{"formula": "tetragonal TaSi2C3", "sg": "I-4m2", "case": "lattice parameters set to TiSi2C3 values", "xc": "PBEsol", "average nearest-neighbor distance ⟨d_NN⟩ [Å]": 1.909, "mean distance between the tantalum site and the 4 closest atoms [Å]": 2.047}
{"formula": "tetragonal TiRu2", "sg": "I4/mcm", "xc": "LDA", "calculated bandgap [eV]": 0.00}
{"formula": "β-cristobalite SiO2", "sg": "I-42d", "xc": "PBEsol", "cell length a [Å]": 5.002, "cell parameter along the c axis [Å]": 7.352, "density ρ [g cm⁻³]": 2.169, "average nearest-neighbor distance ⟨d_NN⟩ [Å]": 1.621, "d_min(O–first shell) [Å]": 1.621, "first-shell O bond distance (max.) [Å]": 1.621, "experimental value": "a = 5.07, c = 7.17 Å (β-cristobalite); SiO2 (amorphous, fused quartz): density = 2200 kg/m³ (298 K)"}
{"formula": "cubic LuPdSb", "sg": "F-43m", "case": "lattice parameters set to LuNiSb values", "xc": "HSE06", "calculated min. direct gap [eV]": 1.648}